First-principles data

α-Al2O3 in #167, Ga replacing Al, charge +1, spin 1/2, about C1 symmetry, nucleus: Al with 6 O at 1.83 to 2.03 Å, 2.03 Å from the atom with the most spin | HSE | ²⁷Al quadrupolar coupling constant: 3.73 MHz | asymmetry parameter of the electric-field-gradient (EFG) tensor: 0.38 | atomic spin population (Voronoi partitioning): -0.004 electrons | s contribution to the site's PAW-sphere spin magnetisation: -0.001 electrons | local p-channel spin population (PAW-sphere projection): -0.002 electrons | d contribution to the site's PAW-sphere spin magnetisation: -0.001 electrons
wurtzite AlN in #186, Al self-interstitial, charge 0, spin 1/2, about Cs symmetry, nucleus: Al with 4 N at 1.87 to 1.91 Å, 2.83 Å from the atom with the most spin | PBEsol on HSE06 geometries | ²⁷Al quadrupolar coupling constant: -2.33 MHz | atomic spin population (Voronoi partitioning): 0.009 electrons